| Formula | System | Functional | Remark | D_0 [eV] |
|---|---|---|---|---|
| reaction MoCl₅(g) → MoCl₄(g) + Cl(g) | - | B2GP-PLYP-D3(BJ)//ωB97X-D3(BJ) | not checked against measurements | 2.01 |
| gas-phase dissociation GeCl3(dmae) → GeCl3 + dmae | dmae: 2-dimethylaminoethoxo | PBE0-D3(BJ)//ωB97X-D3(BJ) | not checked against measurements | 3.49 |